Relaxed structures from a DFT study of these cases:
- an N vacancy with added Cl near the interface of Si3N4 on Si(001)
- an N vacancy near the interface of Si3N4 on Si(001)

They can include metastable forms and reference structures, such as a clean host or a free molecule. Learned potentials proposed many of the starting structures, and made any amorphous part.

A periodic cell (ClH18N71Si163), relaxed in r2SCAN:
253
Lattice="11.5491 0 0 0 11.5491 0 0.5542 0.4135 28.1478" pbc="T T T"
N 6.842 3.517 0.028
Si 6.559 8.939 0.048
N 11.387 5.011 0.078
N 6.56 10.627 0.134
H 0.074 5.986 0.227
N 4.022 3.924 0.464
N 4.155 0.222 0.579
Si 9.709 0.446 0.799
Si 9.917 4.541 0.978
Si 9.71 8.45 0.982
Si 2.463 3.453 1.139
Si 5.624 3.79 1.213
Si 2.547 11.515 1.241
Si 2.813 7.722 1.327
Si 5.645 11.408 1.415
Si 5.207 7.829 1.551
Si 9.967 2.36 2.216
Si 2.12 5.662 2.34
Si 9.767 6.376 2.377
Si 5.88 5.802 2.507
Si 9.626 10.197 2.486
Si 5.99 1.913 2.577
Si 2.165 9.634 2.579
Si 2.266 1.803 2.704
Si 5.715 9.674 2.934
Si 8.036 2.163 3.721
Si 0.185 6.058 3.699
Si 0.203 2.149 3.785
Si 7.87 6.047 3.77
Si 0.1 9.884 3.764
Si 3.963 5.772 3.887
Si 7.824 9.848 3.956
Si 4.146 1.934 4.054
Si 3.84 9.735 4.223
Si 0.193 4.111 5.104
Si 7.935 4.08 5.114
Si 0.174 7.929 5.139
Si 0.173 0.227 5.187
Si 7.898 0.274 5.221
Si 7.858 7.885 5.24
Si 4.054 3.931 5.301
Si 3.956 7.701 5.32
Si 4.01 0.126 5.491
Si 9.84 4.063 6.506
Si 9.818 7.866 6.549
Si 9.82 0.189 6.588
Si 2.071 4.038 6.562
Si 6.029 4.039 6.56
Si 5.94 7.845 6.601
Si 2.029 7.853 6.614
Si 2.019 0.21 6.684
Si 6.02 0.196 6.678
Si 9.829 2.158 7.905
Si 9.833 5.951 7.923
Si 9.824 9.785 7.937
Si 2.052 2.16 7.983
Si 5.991 2.154 7.976
Si 2.07 5.939 7.961
Si 5.986 5.94 7.96
Si 2.08 9.778 7.97
Si 5.988 9.77 7.969
Si 4.023 2.165 9.289
Si 7.931 2.159 9.304
Si 11.7 2.162 9.344
Si 11.725 5.942 9.333
Si 4.028 5.969 9.287
Si 7.917 5.954 9.301
Si 4.035 9.792 9.297
Si 7.909 9.768 9.325
Si 11.729 9.765 9.345
Si 4.037 0.2 10.593
Si 7.92 0.206 10.605
Si 11.733 0.193 10.626
Si 4.025 4.078 10.676
Si 7.908 4.069 10.702
Si 11.732 4.071 10.737
Si 7.926 7.843 10.7
Si 11.744 7.836 10.731
Si 4.043 7.869 10.69
Si 5.974 0.24 11.917
Si 2.124 0.224 11.955
Si 5.948 4.081 12.032
Si 5.986 7.853 12.041
Si 9.825 11.697 11.981
Si 2.133 4.098 12.084
Si 9.816 4.081 12.089
Si 9.826 7.826 12.105
Si 2.133 7.861 12.1
Si 6.068 9.87 13.239
Si 2.173 2.127 13.35
Si 5.916 2.132 13.33
Si 9.829 2.082 13.291
Si 2.098 9.877 13.326
Si 9.838 9.793 13.381
Si 5.956 5.951 13.485
Si 9.812 5.946 13.563
Si 2.166 5.962 13.567
Si 4.124 9.989 14.48
Si 7.882 2.001 14.564
Si 11.767 2.057 14.612
Si 7.909 9.778 14.71
Si 4.039 2.216 14.801
Si 11.754 9.844 14.756
Si 7.836 5.865 14.908
Si 11.771 5.981 14.935
Si 4.111 6.019 14.996
Si 4.153 8.247 15.954
Si 7.964 11.738 16.018
Si 4.12 11.755 16.012
Si 11.646 0.261 16.101
Si 7.886 3.751 16.067
Si 11.685 3.865 16.072
Si 7.786 7.879 16.14
Si 11.841 7.993 16.235
Si 4.13 4.015 16.434
H 9.619 9.773 17.171
Si 2.115 11.577 17.231
Si 9.795 3.17 17.306
Si 9.747 8.281 17.315
Si 2.366 8.605 17.381
Si 6.077 11.696 17.382
Si 9.789 0.715 17.492
Si 1.968 3.901 17.526
Si 5.921 8.533 17.469
Si 6.195 3.247 17.649
N 6.087 10.133 18.187
N 2.103 10.175 18.23
N 6.257 1.57 18.445
Cl 2.7 1.848 18.452
N 2.755 7.365 18.529
N 5.64 7.361 18.723
N 9.747 4.056 18.85
H 6.388 6.683 18.837
H 11.588 7.183 18.899
H 6.82 10.08 18.911
N 6.629 4.34 18.971
N 1.308 4.55 18.994
Si 4.172 6.82 19.409
N 3.988 5.086 19.456
N 11.051 9.825 19.518
Si 1.345 7.362 19.559
Si 9.764 8.634 19.627
Si 9.84 11.096 19.621
Si 8.203 4.066 19.702
Si 11.273 4.167 19.736
Si 1.168 10.22 19.776
N 8.614 9.924 20.086
Si 11.844 1.041 20.195
Si 6.396 1.673 20.223
Si 5.341 4.281 20.209
Si 2.443 4.942 20.316
N 11.819 2.74 20.54
N 1.672 8.779 20.495
N 7.795 2.614 20.634
N 5.086 2.684 20.717
N 10.307 0.518 20.923
N 1.726 6.381 20.857
H 3.964 10.259 20.899
N 9.268 7.682 21.011
N 1.495 11.478 20.956
N 8.381 5.025 21.126
H 6.054 8.602 21.109
H 9.699 1.269 21.239
N 4.149 7.173 21.182
N 10.961 4.998 21.253
N 5.978 0.528 21.5
Si 2.582 7.792 21.526
H 6.502 5.771 21.617
Si 8.295 9.128 21.617
N 5.755 5.089 21.677
Si 9.614 6.097 21.706
N 3.056 4.363 21.824
N 6.57 9.152 21.795
N 3.965 10.377 21.915
Si 11.21 3.403 21.998
Si 8.253 3.574 22.032
Si 4.872 1.758 22.167
Si 4.265 5.71 22.221
Si 5.679 10.54 22.31
Si 2.62 11.443 22.292
N 3.169 1.545 22.385
N 9.735 2.785 22.436
H 11.568 8.775 22.501
Si 2.493 3.07 22.833
H 10.988 11.514 22.82
N 11.3 7.963 23.047
N 2.408 8.1 23.122
N 0.8 2.979 23.169
N 8.939 9.493 23.239
N 9.313 6.369 23.444
N 7.94 3.786 23.749
N 5.433 2.009 23.821
Si 9.814 8.054 23.84
N 10.885 11.473 23.84
N 8.208 0.917 23.871
Si 9.066 2.4 23.946
N 4.207 5.935 23.923
Si 1.103 7.422 23.922
N 2.116 10.826 23.889
N 6.037 10.802 24.018
N 1.356 5.777 24.062
Si 9.22 11.047 24.181
H 4.431 7.901 24.267
N 3.059 3.508 24.372
Si 2.665 9.231 24.362
Si 6.576 0.858 24.455
H 0.58 5.259 24.461
Si 8.384 5.302 24.5
Si 2.809 5.185 24.74
N 4.296 8.794 24.732
Si 11.968 2.719 24.815
Si 0.783 11.511 24.803
N 7.039 6.287 24.895
Si 5.489 5.622 25.021
N 10.264 2.489 25.088
Si 4.449 2.775 25.065
N 1.396 8.397 25.342
Si 5.553 9.75 25.306
N 1.268 1.471 25.542
N 10.093 8.372 25.567
N 5.221 4.12 25.787
N 11.947 4.073 25.869
N 8.798 10.814 25.863
N 9.11 4.862 26.031
N 6.57 0.995 26.199
N 11.882 10.684 26.177
N 3.91 1.713 26.314
Si 10.315 3.71 26.255
N 6.977 8.821 26.298
Si 11.659 9.006 26.28
Si 8.817 9.204 26.363
N 2.801 5.325 26.48
Si 6.761 7.058 26.454
N 4.751 10.563 26.544
N 5.186 6.498 26.575
Si 2.29 1.702 26.939
Si 5.028 0.624 27.005
H 4.033 10.026 27.013
Si 8 11.922 27.034
Si 1.403 4.559 27.142
Si 4.427 5.045 27.067
H 10.307 3.257 27.646
Si 8.573 5.065 27.692
N 7.782 6.566 27.701
Si 11.997 11.05 27.847
N 9.036 1.319 27.897
N 2.041 3.171 27.934
H 2.987 8.324 28.045
N 2.033 11.871 28.004
H 7.732 2.962 28.118
H 8.379 7.297 28.08
N 8.84 8.983 28.075
N 11.606 9.215 28.053

A periodic cell (ClH18N71Si163, charge +1, net moment 1 μB), relaxed in r2SCAN:
253
Lattice="11.5491 0 0 0 11.5491 0 0.5542 0.4135 28.1478" pbc="T T T"
N 6.846 3.529 0.03
N 11.386 5.024 0.093
Si 6.557 8.95 0.065
N 6.549 10.639 0.13
H 0.098 5.985 0.277
N 4.027 3.925 0.478
N 4.151 0.22 0.585
Si 9.704 0.452 0.812
Si 9.913 4.552 0.989
Si 9.705 8.459 0.995
Si 2.468 3.457 1.158
Si 5.632 3.795 1.223
Si 2.805 7.724 1.326
Si 2.544 11.516 1.252
Si 5.641 11.415 1.424
Si 5.199 7.831 1.553
Si 9.96 2.368 2.223
Si 2.116 5.664 2.344
Si 9.757 6.385 2.385
Si 5.877 5.806 2.513
Si 9.617 10.205 2.494
Si 5.987 1.918 2.583
Si 2.155 9.632 2.58
Si 2.258 1.803 2.712
Si 5.708 9.676 2.936
Si 8.03 2.165 3.725
Si 0.177 6.058 3.701
Si 0.194 2.151 3.789
Si 7.862 6.051 3.776
Si 0.091 9.886 3.767
Si 3.956 5.775 3.888
Si 7.814 9.85 3.96
Si 4.138 1.935 4.054
Si 3.83 9.735 4.222
Si 0.178 4.112 5.107
Si 7.922 4.08 5.116
Si 0.161 7.93 5.139
Si 0.16 0.229 5.187
Si 7.886 0.276 5.222
Si 7.846 7.888 5.243
Si 4.038 3.93 5.299
Si 3.943 7.702 5.318
Si 3.994 0.127 5.486
Si 9.824 4.062 6.508
Si 9.805 7.865 6.548
Si 9.806 0.188 6.587
Si 2.057 4.036 6.559
Si 6.012 4.035 6.554
Si 5.924 7.846 6.597
Si 2.014 7.853 6.61
Si 2.005 0.211 6.68
Si 6.001 0.197 6.67
Si 9.809 2.154 7.904
Si 5.963 5.936 7.948
Si 9.811 5.951 7.922
Si 9.805 9.783 7.933
Si 2.033 2.159 7.979
Si 5.968 2.151 7.969
Si 2.05 5.938 7.953
Si 2.062 9.779 7.964
Si 5.963 9.774 7.956
Si 4.002 2.161 9.286
Si 7.905 2.152 9.295
Si 11.681 2.158 9.339
Si 7.886 5.949 9.29
Si 11.706 5.939 9.324
Si 4.007 5.965 9.276
Si 4.014 9.791 9.29
Si 7.881 9.771 9.305
Si 11.711 9.762 9.336
Si 4.015 0.195 10.59
Si 7.893 0.199 10.598
Si 11.712 0.188 10.62
Si 3.999 4.076 10.667
Si 7.878 4.061 10.688
Si 11.71 4.068 10.727
Si 7.87 7.849 10.669
Si 11.72 7.833 10.718
Si 4.015 7.863 10.675
Si 5.95 0.234 11.916
Si 2.101 0.216 11.951
Si 5.92 4.082 12.02
Si 9.77 7.823 12.043
Si 5.945 7.85 12.039
Si 9.801 11.696 11.968
Si 2.108 4.095 12.075
Si 9.787 4.077 12.066
Si 2.112 7.845 12.088
Si 6.006 9.866 13.249
Si 2.154 2.122 13.338
Si 5.884 2.133 13.314
Si 9.82 2.081 13.279
Si 9.788 9.768 13.334
Si 2.071 9.86 13.312
Si 5.913 5.946 13.479
Si 9.747 5.965 13.497
Si 2.132 5.952 13.565
Si 7.86 2.028 14.533
Si 4.068 9.981 14.521
Si 11.758 2.065 14.611
Si 7.873 9.748 14.683
Si 11.7 9.77 14.696
Si 4.017 2.219 14.794
Si 7.805 5.865 14.888
Si 11.682 5.98 14.856
Si 4.079 5.975 15.008
Si 7.882 11.731 15.941
Si 4.093 0.237 16.043
Si 11.648 3.921 16.02
Si 4.128 8.206 15.963
Si 11.62 11.728 15.995
Si 7.869 3.761 16.066
Si 7.762 7.869 16.143
Si 11.813 7.943 16.212
Si 4.082 3.965 16.463
H 9.62 9.783 17.168
Si 2.063 11.458 17.17
Si 9.712 0.712 17.328
Si 9.8 3.19 17.278
Si 1.902 4.499 17.339
Si 9.735 8.287 17.304
Si 2.333 8.526 17.386
Si 6.053 11.693 17.396
Si 5.899 8.523 17.472
Si 6.178 3.239 17.638
N 2.091 10.109 18.25
N 6.068 10.127 18.189
N 6.264 1.558 18.453
Cl 1.869 1.606 18.562
N 2.741 7.354 18.592
N 5.639 7.369 18.749
H 6.376 6.672 18.828
N 9.788 4.008 18.878
H 6.792 10.078 18.918
N 6.637 4.331 18.963
N 1.296 4.63 18.998
H 11.566 7.201 18.981
Si 4.18 6.816 19.442
Si 9.859 11.123 19.448
N 3.999 5.086 19.471
N 11.099 9.899 19.482
Si 1.342 7.299 19.622
Si 9.799 8.678 19.613
Si 8.212 4.064 19.688
Si 11.303 4.246 19.753
Si 1.217 10.107 19.804
N 8.687 10.017 20.095
Si 6.402 1.674 20.223
Si 5.356 4.279 20.205
Si 2.463 4.908 20.327
N 10.462 0.783 20.478
Si 0.532 1.241 20.475
H 9.83 1.569 20.637
N 7.816 2.61 20.63
N 1.652 8.724 20.58
N 5.089 2.682 20.71
N 0.448 2.896 20.667
N 1.751 6.338 20.922
H 3.992 10.272 20.891
N 1.496 11.453 20.948
N 9.288 7.742 20.995
N 8.384 5.044 21.1
H 6.109 8.643 21.059
N 4.171 7.161 21.214
N 10.947 5.072 21.268
N 5.98 0.537 21.505
H 6.513 5.77 21.613
Si 2.605 7.739 21.584
Si 8.332 9.186 21.611
N 5.78 5.074 21.681
Si 9.585 6.146 21.701
N 3.091 4.342 21.84
N 6.609 9.191 21.758
N 3.981 10.373 21.908
Si 8.27 3.594 22.018
Si 11.229 3.533 22.078
Si 4.876 1.771 22.168
Si 4.292 5.685 22.242
Si 5.701 10.552 22.313
Si 2.661 11.429 22.326
N 3.154 1.544 22.378
N 9.771 2.807 22.403
H 11.599 8.767 22.524
H 11.047 11.424 22.833
Si 2.503 3.083 22.867
N 11.31 7.963 23.07
N 0.81 3.016 23.217
N 2.418 8.082 23.165
N 8.967 9.528 23.229
N 9.287 6.405 23.431
N 7.966 3.8 23.729
N 5.429 2.015 23.821
N 10.896 11.488 23.836
N 8.218 0.935 23.856
Si 9.089 2.411 23.922
N 4.216 5.928 23.936
Si 9.819 8.075 23.85
N 2.112 10.815 23.883
Si 1.103 7.417 23.961
N 6.052 10.807 24.017
N 1.352 5.771 24.101
Si 9.222 11.068 24.19
H 4.45 7.908 24.264
N 3.072 3.509 24.398
Si 2.674 9.218 24.396
Si 6.584 0.869 24.455
Si 8.382 5.319 24.499
H 0.597 5.267 24.563
N 4.313 8.799 24.732
Si 2.819 5.188 24.765
Si 0.793 11.52 24.821
Si 11.974 2.728 24.853
N 7.036 6.296 24.899
Si 5.494 5.626 25.041
N 10.268 2.497 25.082
Si 4.463 2.78 25.088
Si 5.568 9.756 25.314
N 1.397 8.404 25.371
N 1.283 1.474 25.549
N 10.089 8.388 25.572
N 5.233 4.123 25.805
N 11.94 4.074 25.905
N 8.797 10.828 25.861
N 9.109 4.874 26.023
N 6.572 1.005 26.194
N 11.878 10.695 26.185
N 3.917 1.716 26.326
Si 10.3 3.711 26.265
N 6.979 8.832 26.294
Si 11.654 9.018 26.301
Si 8.811 9.218 26.372
N 2.806 5.329 26.499
Si 6.763 7.07 26.462
N 4.745 10.572 26.533
N 5.19 6.504 26.587
Si 5.034 0.625 27.015
Si 2.3 1.707 26.959
H 4.062 10.02 27.035
Si 7.998 11.934 27.041
Si 4.434 5.05 27.088
Si 1.406 4.566 27.17
H 10.266 3.246 27.647
Si 8.577 5.077 27.695
N 7.793 6.58 27.699
N 9.039 1.323 27.899
N 2.047 3.173 27.947
Si 11.994 11.062 27.861
H 2.984 8.324 28.042
N 2.032 11.875 28.01
H 7.736 2.974 28.121
H 8.382 7.309 28.089
N 8.837 9 28.08
N 11.6 9.228 28.063

A periodic cell (ClH18N71Si163, charge +2), relaxed in r2SCAN:
253
Lattice="11.5491 0 0 0 11.5491 0 0.5542 0.4135 28.1478" pbc="T T T"
N 6.845 3.529 0.015
N 11.385 5.023 0.073
Si 6.563 8.953 0.061
N 6.551 10.642 0.118
H 0.093 5.986 0.253
N 4.028 3.93 0.465
N 4.157 0.223 0.574
Si 9.71 0.449 0.804
Si 9.918 4.55 0.981
Si 9.71 8.454 0.986
Si 2.47 3.462 1.149
Si 5.634 3.798 1.212
Si 2.552 11.52 1.246
Si 2.813 7.729 1.319
Si 5.647 11.42 1.415
Si 5.207 7.833 1.548
Si 9.969 2.366 2.214
Si 2.122 5.67 2.336
Si 9.764 6.383 2.376
Si 5.885 5.808 2.503
Si 9.626 10.203 2.485
Si 5.995 1.922 2.574
Si 2.166 9.637 2.575
Si 2.269 1.808 2.706
Si 5.719 9.681 2.928
Si 8.04 2.168 3.716
Si 0.186 6.063 3.692
Si 0.205 2.154 3.781
Si 7.871 6.052 3.768
Si 0.101 9.89 3.759
Si 3.966 5.777 3.879
Si 4.151 1.939 4.05
Si 7.824 9.853 3.953
Si 3.842 9.739 4.217
Si 0.193 4.116 5.096
Si 7.935 4.083 5.107
Si 0.173 7.934 5.13
Si 0.173 0.232 5.181
Si 7.9 0.28 5.215
Si 7.858 7.891 5.234
Si 4.055 3.935 5.293
Si 3.957 7.705 5.311
Si 4.012 0.13 5.483
Si 6.029 4.042 6.549
Si 9.84 4.066 6.496
Si 9.818 7.87 6.539
Si 9.82 0.192 6.581
Si 2.072 4.042 6.55
Si 5.939 7.849 6.591
Si 2.029 7.857 6.601
Si 2.02 0.214 6.673
Si 6.021 0.2 6.669
Si 9.828 2.162 7.895
Si 2.069 5.942 7.944
Si 5.985 5.942 7.946
Si 9.832 5.954 7.91
Si 9.822 9.787 7.927
Si 2.051 2.164 7.97
Si 5.99 2.158 7.965
Si 2.08 9.782 7.957
Si 5.987 9.773 7.956
Si 4.022 2.167 9.275
Si 7.929 2.162 9.292
Si 11.699 2.165 9.329
Si 11.724 5.944 9.315
Si 4.026 5.971 9.268
Si 7.914 5.955 9.284
Si 4.034 9.795 9.282
Si 7.905 9.769 9.312
Si 11.729 9.766 9.329
Si 4.037 0.202 10.577
Si 7.916 0.208 10.589
Si 11.731 0.194 10.607
Si 4.021 4.082 10.658
Si 7.903 4.074 10.688
Si 11.73 4.075 10.718
Si 7.917 7.841 10.682
Si 11.744 7.835 10.711
Si 4.042 7.869 10.669
Si 2.121 0.224 11.933
Si 5.971 0.241 11.902
Si 5.941 4.09 12.015
Si 5.978 7.847 12.027
Si 9.824 11.699 11.959
Si 2.129 4.1 12.064
Si 9.815 4.087 12.068
Si 9.82 7.822 12.075
Si 2.134 7.857 12.077
Si 6.06 9.865 13.218
Si 2.168 2.127 13.325
Si 5.907 2.14 13.306
Si 9.828 2.085 13.266
Si 9.833 9.787 13.347
Si 2.101 9.873 13.298
Si 2.163 5.961 13.548
Si 5.942 5.95 13.482
Si 9.801 5.952 13.539
Si 7.877 2.027 14.531
Si 4.12 9.976 14.463
Si 11.765 2.065 14.588
Si 7.908 9.759 14.679
Si 11.749 9.814 14.713
Si 4.029 2.221 14.777
Si 7.832 5.873 14.892
Si 11.762 5.991 14.9
Si 4.092 6.011 14.997
Si 7.915 11.737 15.947
Si 11.667 3.887 16.038
Si 4.151 8.244 15.951
Si 4.15 11.76 15.979
Si 11.658 11.778 16.035
Si 7.872 3.765 16.054
Si 7.78 7.88 16.136
Si 11.844 7.987 16.219
Si 4.118 3.988 16.44
Si 2.144 11.523 17.144
H 9.635 9.794 17.171
Si 9.789 3.193 17.281
Si 9.753 8.297 17.289
Si 9.732 0.729 17.358
Si 2.358 8.592 17.377
Si 6.076 11.698 17.385
Si 1.929 3.911 17.499
Si 5.918 8.537 17.464
Si 6.193 3.247 17.641
N 6.077 10.139 18.186
N 2.099 10.188 18.25
N 6.266 1.569 18.444
Cl 2.348 1.743 18.489
N 2.757 7.377 18.548
N 5.65 7.375 18.732
H 6.395 6.69 18.831
N 9.773 4.023 18.866
H 11.58 7.205 18.924
H 6.799 10.085 18.919
N 6.642 4.339 18.962
N 1.311 4.549 18.998
N 4.001 5.093 19.447
Si 4.186 6.827 19.415
N 11.069 9.92 19.492
Si 9.8 11.108 19.473
Si 1.352 7.338 19.567
Si 9.784 8.662 19.596
Si 8.209 4.071 19.694
Si 11.28 4.213 19.745
Si 1.188 10.147 19.779
N 8.636 9.967 20.05
Si 6.4 1.682 20.216
Si 5.356 4.292 20.2
Si 2.473 4.932 20.311
N 1.654 8.757 20.535
N 7.818 2.614 20.633
N 11.909 2.822 20.628
N 10.259 0.694 20.66
N 5.094 2.696 20.707
Si 11.842 1.181 20.769
H 9.608 1.478 20.791
N 1.74 6.362 20.861
H 3.993 10.316 20.852
N 1.429 11.491 20.949
N 9.285 7.731 20.982
H 6.088 8.645 21.048
N 8.388 5.048 21.103
N 10.961 5.066 21.244
N 4.16 7.171 21.186
N 5.979 0.54 21.489
Si 2.595 7.76 21.547
H 6.506 5.793 21.606
Si 8.312 9.168 21.599
N 5.774 5.095 21.669
Si 9.592 6.147 21.699
N 3.077 4.361 21.822
N 6.59 9.184 21.754
N 3.967 10.389 21.872
Si 8.255 3.606 22.029
Si 11.217 3.547 22.07
Si 4.884 1.776 22.162
Si 4.286 5.707 22.232
Si 5.692 10.554 22.303
Si 2.663 11.446 22.321
N 3.16 1.552 22.359
N 9.763 2.837 22.419
H 11.59 8.744 22.482
Si 2.511 3.089 22.848
H 11.084 11.188 22.867
N 11.302 7.949 23.041
N 2.406 8.086 23.13
N 0.81 2.983 23.178
N 8.967 9.527 23.205
N 9.292 6.399 23.426
N 7.948 3.801 23.736
N 8.217 0.938 23.843
N 5.43 2.018 23.811
Si 9.818 8.075 23.839
N 10.901 11.464 23.826
Si 9.078 2.417 23.931
N 4.213 5.938 23.923
Si 1.099 7.413 23.935
N 2.107 10.816 23.86
N 6.045 10.811 24.002
N 1.35 5.766 24.075
H 4.448 7.907 24.248
Si 9.215 11.067 24.178
Si 6.582 0.87 24.448
N 3.071 3.514 24.379
Si 2.671 9.214 24.372
Si 8.38 5.32 24.501
H 0.599 5.274 24.561
N 4.311 8.805 24.702
Si 11.978 2.722 24.836
Si 2.818 5.193 24.752
Si 0.797 11.517 24.821
N 7.037 6.302 24.888
Si 5.494 5.633 25.03
N 10.274 2.485 25.074
Si 4.462 2.784 25.079
N 1.393 8.401 25.341
Si 5.566 9.755 25.303
N 1.289 1.472 25.532
N 10.092 8.394 25.555
N 5.228 4.131 25.79
N 8.794 10.829 25.846
N 11.946 4.072 25.88
N 9.115 4.867 26.015
N 6.574 1.007 26.184
N 11.899 10.689 26.184
N 3.918 1.718 26.313
Si 10.308 3.706 26.257
N 6.979 8.835 26.28
Si 11.66 9.014 26.293
Si 8.812 9.219 26.361
N 2.804 5.334 26.483
Si 6.763 7.075 26.455
N 4.739 10.575 26.517
N 5.188 6.511 26.572
Si 5.035 0.626 27.006
Si 2.303 1.707 26.952
H 4.064 10.02 27.029
Si 8.001 11.936 27.032
Si 4.432 5.057 27.077
Si 1.407 4.566 27.155
H 10.285 3.242 27.639
Si 8.579 5.075 27.689
N 7.798 6.58 27.684
N 9.049 1.322 27.884
N 2.049 3.176 27.933
Si 12.004 11.056 27.862
H 2.993 8.333 28.035
N 2.039 11.877 28.004
H 7.736 2.974 28.11
H 8.382 7.308 28.083
N 8.842 9.002 28.068
N 11.606 9.219 28.053
